First-principles data

crystal & symmetry & system & theory & ΔE$_{f}$ [eV/atom] & lab value \\
\hline
LiMoO$_{2}$ & Pmmn, no. 59 & - & r2SCAN+U & -2.03 & - \\
FeN$_{3}$O$_{3}$Cl & P6$_{3}$mc, no. 186 & - & r2SCAN+rVV10 & -0.31 & - \\
Ti2FeCo2Sb2 & P-4m2 & - & r2SCAN+rVV10 & -0.38 & - \\
MgZrN$_{2}$ & I4$_{1}$/amd, no. 141 & - & DFT-r2SCAN & -1.61 & - \\
Ra$_{2}$OSe & P4/nmm, no. 129 & - & DFT-r2SCAN & -2.36 & - \\
Rh$_{2}$FeGa & I4/mmm, no. 139 & - & DFT-r2SCAN & -0.55 & - \\
Sn$_{2}$TeS$_{6}$ & C2/m, no. 12 & spin polarisation off & DFT-PBE & -0.22 & - \\
Cs2 F6 Th1 & Fm3̄m & - & r2SCAN+rVV10 & -3.73 & - \\
Li$_{4}$AlTaN$_{4}$ & P2/m, no. 10 & - & DFT-HSE06 & -0.93 & - \\
Li$_{2}$ScPb & Fm-3m, no. 225 & - & DFT-r2SCAN & -0.28 & - \\
PdGeF$_{8}$ & Imm2, no. 44 & - & DFT-HSE06 & -1.79 & - \\
CsTlTe2 & I-4m2 & - & DFT-r2SCAN & -0.66 & - \\
CsTaO2F2 & P4/mmm & - & r2SCAN+rVV10 & -3.28 & - \\
U$_{3}$O$_{8}$ & Cmmm, no. 65 & - & r2SCAN+U & -3.37 & U3O8 (alpha): formation enthalpy = -3574.8 kJ/mol (298 K) \\
Tl$_{2}$SeO$_{3}$ & P-3m1, no. 164 & - & r2SCAN+rVV10 & -0.89 & - \\
Li$_{4}$Hf$_{4}$Os$_{3}$ & I4/mmm, no. 139 & - & DFT-r2SCAN & -0.32 & - \\
KPtPb$_{2}$ & R-3m, no. 166 & - & r2SCAN+rVV10 & -0.30 & - \\
W$_{4}$GeTe & Pmma, no. 51 & - & DFT-PBE & 0.20 & - \\
K2FeVBr6 & P21/c & - & r2SCAN+U & -1.38 & - \\
NiBe2B2 & Pmmn & - & DFT-PBE & 0.13 & - \\
LiVMoO6 & Ama2 & - & DFT-PBE & -2.17 & - \\
Fe2VAl & P4/mmm & - & DFT-PBEsol & -0.39 & - \\
Sc$_{3}$Ir$_{10}$Zn$_{7}$ & C2/m, no. 12 & - & DFT-r2SCAN & -0.49 & - \\
La$_{2}$MnGaO$_{6}$ & P2$_{1}$/c, no. 14 & - & DFT-PBE & -2.61 & - \\
SiHS & Fdd2, no. 43 & spin polarisation off & DFT-r2SCAN & -0.35 & - \\
Cs2LiYSb2 & Ibam & - & DFT-r2SCAN & -0.90 & - \\
FeI$_{3}$ & R-3, no. 148 & - & r2SCAN+rVV10 & -0.29 & - \\
CrSbF$_{8}$ & C2/c, no. 15 & - & r2SCAN+U & -2.64 & - \\
Ca6MgNiSn & Immm & - & DFT-r2SCAN & -0.21 & - \\
LiFeAs & Pnma & - & DFT-r2SCAN & -0.43 & - \\
WSi$_{2}$ & P6$_{3}$/mmc, no. 194 & spin polarisation off & DFT-r2SCAN & 0.54 & WSi2 (tetragonal, I4/mmm): formation enthalpy = -91.5 kJ/mol \\
K$_{2}$Se$_{2}$S & Cmc2$_{1}$, no. 36 & spin polarisation off & DFT-r2SCAN & -0.93 & - \\